Calculated properties

With rVV10, we obtain for S₄Se₆Sn₃Ti₂ in P3m1, #156 (lattice fixed to that of Hf₂Sn₃S₄Se₆) a lowest optical phonon at the zone centre (negative if imaginary) of -119.4 cm⁻¹. Calculations on ZnIn2SiN4 in I-42m with DFT-HSE06 yield a lowest optical phonon at the zone centre (negative if imaginary) of 148.2 cm⁻¹. With PET-MAD-S 1.6 (machine-learned potential), we obtain for NTaTi in P3̄m1, #164 a lowest optical phonon at the zone centre (negative if imaginary) of 83.12 cm⁻¹. With DFT-r2SCAN, we obtain for AsGa₂In₂N₃ in P3m1, #156 a lowest optical phonon at the zone centre (negative if imaginary) of 50.08 cm⁻¹.